Calculated properties

monoclinic HfO2 (space group P21/c), pair made of a W-on-Hf substitution and H at an interstitial site (W_Hf–H_i), charge 0, spin 1/2, about C1 symmetry, nucleus: O with 1 H at 2.07 Å, 3 Hf at 2.09 to 2.26 Å and 1 W at 2.13 Å, 2.13 Å from the atom with the most spin by HSE06 => site-projected net spin of p character (PAW sphere) 0.005 electrons